the Σ11 (332)[1-10] symmetric tilt grain boundary in fcc Au by r2SCAN → nearest-neighbor Au-Au distance (shortest) 2.74 Å